DFT results

| crystal | system | functional | remark | mean ICOHP of the intact back bonds to O before the modification (lifted surface Mg bonded to 5 Br of the added atoms) [eV] | mean ICOHP of the intact back bonds to O after the modification (lifted surface Mg bonded to 5 Br of the added atoms) [eV] |
|---|---|---|---|---|---|
| initially bare MgO(100), after replacing 5.7 O per nm² by 2 Br each | 1.41 nm² cell | r2SCAN+rVV10 | a rebuilt layer, which a real surface needn't reach; from a provisional projection | -1.41 | -1.32 |